Computed values

α-cristobalite SiO₂(101) with a single-silanol density of 4.9 nm⁻², reaction O-BF2* + H2O → O-BF(OH)* + HF (co-reactant's ligand exchange; following O-H* + BF3 → O-BF2* + HF; the grafted B is bonded to one O of the surface), 1.63 nm² supercell by rev-vdW-DF2//r2SCAN+rVV10 (remark: not checked against measurements) => reactant E_ad (negative for exothermic adsorption) -0.85 eV, reaction energy from separated reactants to separated products 0.06 eV, E_rxn at the preferred site among those considered (non-interacting reactants to non-interacting products) -0.05 eV, ΔE_rxn from separated reactants to products still adsorbed on the surface -0.42 eV, ΔE_des (gaseous product) 0.48 eV
hydrogen-passivated (2×1) reconstruction of the germanium (001) surface, outside the reaction site, reaction GeH3SiH3(g) → GeH3* + SiH3* (dissociative adsorption) at the two atoms of one dimer (bare Ge and bare Ge), 2.56 nm² surface cell by rev-vdW-DF2//r2SCAN+rVV10 (remark: not checked against measurements) => pre-reaction adsorption energy, negative when bound -0.49 eV, E_rxn (product vs. separated reactants) -1.76 eV